DFT results

Crystal	Space group	System	Functional	Remark	Result
monoclinic TiMo8	C2/m, No. 12	(010) facet, 8.8 Å thick layer	N12	-	work function 4.19 eV
MgSbSe2I	C2/m	-	HSEsol	-	computed smallest direct gap 1.848 eV; hole mass (harmonic mean over directions) 0.694 m_e
Ta3Mo	Pmma	(100) surface, 4.6 Å film	EAM (force field)	-	surface energy 2.05 J/m²
Ti6SnPb	F4132	-	r2SCAN+SOC	doubtful: it includes the strain energy of another functional's geometry	formation energy -0.24 eV per atom
tetragonal Co4Ni5	I4/mmm, No. 139	(001) facet, 3.5 Å thick layer	r2SCAN	-	mean distance to the nearest neighbour 2.381 Å; distance between the film's outermost nuclei 1.668 Å; shortest distance between two atoms 2.381 Å
monoclinic ScGaAl8N10	C2/m, No. 12	-	HSE06	-	density 4.512 g/cm³; mean distance to the nearest neighbour 2.006 Å; lattice constant a 5.021 Å; lattice constant b 14.57 Å; lattice constant c 5.021 Å; β of the conventional cell 109.4 °
cubic LiScPdSn	F-43m, No. 216	(110) facet, 9.1 Å thick layer	PBEsol	-	surface energy 1.30 J/m²
InGaPAs	P2221	-	r2SCAN	-	computed band gap 0.79 eV
rhombohedral Sr2Pt3Sn	R-3m, No. 166	sodium-on-strontium substitution, 1 out of 8	LDA	-	density of states within about 0.4 eV of the Fermi level 0.432 states/eV per atom
3R-CuAlO2	-	selenium-on-aluminum substitution, 1 out of 7	PBEsol	-	substitution energy 9.30 eV
trigonal MgScCu2Ga2	P-3m1, No. 164	(11-20) facet, 8.5 Å thick layer	vdW-DF3-opt1	doubtful: it includes the strain energy of another functional's geometry	surface energy 1.52 J/m²
tetragonal Ra2MgF6	I4/mmm, No. 139	neutral radium vacancy, simulation box of 45 atoms	LDA	-	net spin moment of the cell 2 μB; largest spin moment on one atom 0.240 μB
tetragonal Ba2YO3F	P4/nmm, No. 129	(100) facet, 8.7 Å thick layer	HSE06	-	ionization energy 4.56 eV
monoclinic Sc4IrBi2	C2/c, No. 15	platinum-on-iridium substitution, 1 out of 4	SevenNet-l3i5 (machine-learned potential)	-	substitution energy -0.23 eV
cubic MoFe2Al	Fm-3m, No. 225	(110) facet, 8.2 Å thick layer	LDA	not the ground state; doubtful: it includes the strain energy of another functional's geometry	surface energy 2.77 J/m²
orthorhombic Co2Pt7	Fmmm, No. 69	-	MEAM (force field)	-	bulk modulus 260 GPa
triclinic HfTa4Nb2C7	P-1, No. 2	neutral hafnium on the niobium site, 28-atom supercell, referenced to the pure elements	PET-OMAD-S (machine-learned potential)	-	formation energy -0.97 eV
Ni6InGa	P4/mmm	neutral Ga-on-In antisite, 32-atom cell	r2SCAN	-	mean outward shift of the defect site's first shell of neighbours -0.066 Å; largest shift of a host atom 0.084 Å
cubic BaSnO3	-	arsenic-on-tin substitution, 1 out of 7	r2SCAN	-	lattice constant a 4.121 Å; mean distance from the doped site to its 6 nearest neighbours 1.950 Å; change in volume per atom -0.748 %
Sn3TeSe3	P21/m	neutral Se-on-Sn antisite (next to 4 Se and 2 Te), 28-atom cell, from the pure elements	PBEsol	-	formation energy 1.00 eV
monoclinic Zr2Sn3S5Se5	Cm, No. 8	2D form, 1L	rVV10	-	ionization energy 6.11 eV
rhombohedral Ba2PtCuZn6	R-3m, No. 166	-	PET-OMat-S (machine-learned potential)	-	volume 22.7 Å³ per atom
tetragonal TaPd5Al4	P4/mmm, No. 123	(101) facet, 8.7 Å thick layer	PBEsol	-	density of states within about 0.2 eV of the Fermi level 0.499 states/eV per atom
rhombohedral ordered Mg0.2Cd0.8Te	R3m, No. 160	(11-20) facet, 6.9 Å thick layer	SG4	-	ionization energy 5.24 eV
monoclinic CaTi2WO8	C2/m, No. 12	(100) facet, 7.0 Å thick layer	HISS	-	computed smallest direct gap 5.346 eV
orthorhombic La5IrGa2	Pbam, No. 55	(100) facet, 15.8 Å thick layer	HSE06	-	computed band gap 0.00 eV
cubic ScCu4Al	F-43m, No. 216	gallium-on-aluminum substitution, 1 out of 4	LDA	-	density of states within about 0.4 eV of the Fermi level 0.278 states/eV per atom
rhombohedral Ta6Ni7	R-3m, No. 166	(10-11) facet, 12.3 Å thick layer	LDA	-	work function 4.06 eV
triclinic RbSnSe2S	P-1, No. 2	chlorine-on-selenium substitution (5-fold site), 1 out of 12	r2SCAN	-	lattice constant a 6.936 Å; lattice constant b 6.982 Å; lattice constant c 8.049 Å; mean distance from the doped site to its 2 nearest neighbours 2.891 Å; change in volume per atom -0.990 %
tetragonal Ti2TaGe	P4/mmm, No. 123	(110) facet, 9.4 Å thick layer	PBEsol	-	computed band gap 0.00 eV
orthorhombic NbPtAu	Cmcm, No. 63	(010) facet, 14.9 Å thick layer	PBEsol	-	work function 5.37 eV
monoclinic TaNbO5	P21/m, No. 11	nitrogen-on-oxygen substitution (next to 3 Nb), doped with 5% nitrogen	r2SCAN	-	net spin moment of the cell 1 μB; largest spin moment on one atom 0.558 μB